[r2SCAN with half a core hole] a-In–Ga–Zn–O with cation ratio In:Ga:Zn = 2:1:3, O atom (neighbours Zn at 1.96 Å (which has 4 O), Zn at 1.98 Å (4 O), In at 2.08 Å (5 O), In at 2.51 Å (6 O)), defect-free, melt-quenched sample 2, broadened by 1 eV, energy scale aligned to the experimental peak of ZnO (remark: not checked against measurements; a learned potential made the glass): X-ray absorption cross-section σ at O K-edge peak 1 of 4 = 0.94 Mb, σ_abs at O K-edge peak 2 of 4 = 0.78 Mb, absolute height of the 3rd of 4 oxygen K-edge absorption peaks = 1.03 Mb, oxygen K-edge X-ray absorption cross section at peak 4 of 4 = 0.44 Mb
[DFT-PBEsol] ZnO with 25% cation-site Ca doping in the layered-hexagonal (h-BN-type) phase, layers held planar, epitaxial constraint: wurtzite-phase (0001), biaxial strain -3%, single quasirandom configuration, Zn₃₆Ca₁₂O₄₈ (remark: not checked against measurements): relative energy with respect to the wurtzite film = 259.5 meV per formula unit